| crystal | space group | case | functional | remark | calculated bandgap [eV] | measured |
|---|---|---|---|---|---|---|
| Al3BN2P2 | P-4m2 | ε_biax = +2.4% in the (001) plane | HISS | - | 1.83 | - |
| TiIrCo2 | P4/mmm | - | HSE12s | - | 0.00 | - |
| BaScAgTeSe2 | Cmc2_1 | - | HSE06 | - | 1.63 | - |
| CeZrPd2Sb2 | C2/m | uniaxial strain ε = -1.5% along [11-20] | HSE06 | - | 0.00 | - |
| GeAsSe | Pnna | - | HSE06+D3(BJ) | - | 2.36 | - |
| V3Mo2Rh | P4/mmm | - | HSEsol+SOC | - | 0.00 | - |
| Ca6MgCd3In2 | I4mm | on the lattice of Ca6MgCd3Al2 | HSE06 | - | 0.00 | - |
| HfMo5Ga2 | P-4m2 | constrained to the HfCr5Ga2 lattice | HSE06 | - | 0.00 | - |
| Mg3Hg3S4Se2 | P3m1 | - | B3PW91 | - | 1.22 | - |
| EuIrGe2 | R-3m | - | HSE12s | doubtful: it relaxed to a cell whose proportions differ from the given one's by over 8% | 0.00 | - |
| Ti5Ta | P-62m | - | optB88-vdW | - | 0.00 | - |
| CaBi2HfO6 | R3 | ε_biax = -1.2% in the (0001) plane | MN15 | - | 5.91 | - |
| MoO2 | R3m | - | HSE06+D3(BJ) | - | 1.14 | - |
| CaPdH4 | Immm | - | GLLB-SC | - | 1.90 | - |
| In5PAs3Sb | R3m | - | r2SCAN | - | 0.00 | - |
| RhIn2 | I4/mcm | - | HSE06 | - | 0.00 | - |
| HfNi2Si3 | P-4m2 | - | HISS | - | 0.00 | - |
| zinc-blende InP | F-43m | -2.25% biaxial strain in the (110) plane, other dimensions held | CAM-B3LYP | - | 4.01 | unstrained InP (F-43m): band gap = 1.35 eV (300 K) |
| SrCuZnGa2 | I-4m2 | - | HSE06 | - | 0.00 | - |
| La3CuSnSe7 | P6_3 | uniaxial strain ε = -4.5% along [11-20] | RS-DDH | - | 1.97 | - |
| SrNiF6 | R-3 | - | GW (G0W0@PBE) | - | 4.68 | - |
| Ga3Al2N4P | Cm | - | HSE06 | - | 1.27 | - |
| AgGaGeSe4 | I-4 | ε = +2.4% along [100], all other strain components zero | evGW0@r2SCAN | - | 2.35 | unstrained AgGaGeSe4 (tetragonal): band gap = 2.27 eV |
| Rb2P2SO5 | Imm2 | - | HSE06 | - | 5.46 | - |
| Ni2SiO4 spinel | - | ε_biax = -0.8% in the (110) plane | r2SCAN | - | 2.37 | - |
| CsKLi2Te2 | P-3m1 | - | HSE06 | - | 3.32 | - |
| Sc3TiIr4 | P4/mmm | - | HSE06 | - | 0.00 | - |
| LiAlS2 | R-3m | on the lattice of LiRhS2 | PBEsol | - | 2.05 | - |
| Zr8In | I4/mmm | - | PBEsol | - | 0.00 | - |
| Sn3Ge4C | P3m1 | under 6 GPa | HSE06 | - | 0.00 | - |
| In2AuSn2 | P3m1 | - | r2SCAN | - | 0.00 | - |
| SrCaO4 | C2 | +3% biaxial strain parallel to (001), zero out-of-plane strain | WC | - | 2.79 | - |